Calculated properties

La4S3 [R-3m] by r²SCAN+rVV10 => DOS at the Fermi level 0.46 per eV per atom
Ba4Ag [Fdd2] by r2SCAN => DOS at the Fermi level 0.78 per eV per atom
Ca3Sb2F [Pnma] by r²SCAN+rVV10 => DOS at the Fermi level 0.15 per eV per atom
NaBa3RhO6 [R-3c] by r2SCAN => DOS at the Fermi level 0.13 per eV per atom